Calculated properties

When Nd3CaTe4 in Cmmm is calculated with r2SCAN meta-GGA, the width of the clear window above the lowest plasmon is 0.00 eV, the width of the hyperbolic range of photon energy is 0.00 eV, the chroma C* is 18, the lightness L* is 39, the redness a* is 10 and the yellowness b* is -15.

We ran r2SCAN+rVV10 on niobium dioxide in Pbcn and found that its width of the clear window above the lowest plasmon is 1.49 eV, its width of the hyperbolic range of photon energy is 0.06 eV, its chroma C* is 38, its lightness L* is 58, its redness a* is 2 and its yellowness b* is 38.